{"compound": "Sr2RhPtZn6", "space_group": "Fm-3m", "method": "r2SCAN", "average Sr Bader charge [e]": 1.43, "average Rh Bader charge [e]": -1.17, "average Pt Bader charge [e]": -1.50, "average Zn Bader charge [e]": -0.03}
{"compound": "CsTlZnF4", "space_group": "P2_1/m", "method": "r2SCAN", "average Cs Bader charge [e]": 0.93, "average Tl Bader charge [e]": 0.85, "average Zn Bader charge [e]": 1.42, "average F Bader charge [e]": -0.80}
{"compound": "Pt3In2", "space_group": "P6_3/mmc", "method": "r2SCAN", "average Pt Bader charge [e]": -0.62, "average In Bader charge [e]": 0.93}
{"compound": "Rb2PbBe2F8", "space_group": "R-3m", "method": "r2SCAN", "average Rb Bader charge [e]": 0.91, "average Pb Bader charge [e]": 1.66, "average Be Bader charge [e]": 1.78, "average F Bader charge [e]": -0.88}
{"compound": "LaAg5Al2", "space_group": "Immm", "method": "r2SCAN", "average La Bader charge [e]": 1.53, "average Ag Bader charge [e]": -0.71, "average Al Bader charge [e]": 1.01}
{"compound": "Ba6Bi2IBr3", "space_group": "C2/m", "method": "r²SCAN+rVV10", "average Ba Bader charge [e]": 1.26, "average Bi Bader charge [e]": -1.84, "average I Bader charge [e]": -1.00, "average Br Bader charge [e]": -0.95}
{"compound": "Nb4V2In3C3", "space_group": "C2/c", "method": "r2SCAN", "average Nb Bader charge [e]": 1.23, "average V Bader charge [e]": 1.17, "average In Bader charge [e]": -0.54, "average C Bader charge [e]": -1.88}
{"compound": "NaEuPd4", "space_group": "F-43m", "method": "r2SCAN", "average Na Bader charge [e]": 0.80, "average Eu Bader charge [e]": 1.38, "average Pd Bader charge [e]": -0.55}
{"compound": "Nb2Ge", "space_group": "Pnma", "method": "r2SCAN", "average Nb Bader charge [e]": 0.67, "average Ge Bader charge [e]": -1.35}
{"compound": "Sc7NCl12", "space_group": "R-3", "method": "r2SCAN", "average Sc Bader charge [e]": 1.66, "average N Bader charge [e]": -2.28, "average Cl Bader charge [e]": -0.78}
{"compound": "Tl3Mn2Br8", "space_group": "C2/m", "method": "r²SCAN+U+rVV10", "average Tl Bader charge [e]": 0.76, "average Mn Bader charge [e]": 1.32, "average Br Bader charge [e]": -0.61}
{"compound": "MnSeS", "space_group": "C2/m", "method": "r²SCAN+rVV10", "average Mn Bader charge [e]": 1.25, "average Se Bader charge [e]": -0.53, "average S Bader charge [e]": -0.72}
{"compound": "Sn3Te", "space_group": "P4/mmm", "method": "r²SCAN+rVV10", "average Sn Bader charge [e]": 0.21, "average Te Bader charge [e]": -0.64}
{"compound": "CaCo5P3", "space_group": "Cmcm", "method": "r2SCAN", "average Ca Bader charge [e]": 1.42, "average Co Bader charge [e]": 0.11, "average P Bader charge [e]": -0.65}
{"compound": "La3HfP5", "space_group": "P6_3/mcm", "method": "r2SCAN", "average La Bader charge [e]": 1.67, "average Hf Bader charge [e]": 1.74, "average P Bader charge [e]": -1.35}
{"compound": "Cu3InTiS4", "space_group": "P21/m", "method": "r2SCAN", "average Cu Bader charge [e]": 0.47, "average In Bader charge [e]": 0.75, "average Ti Bader charge [e]": 1.70, "average S Bader charge [e]": -0.97}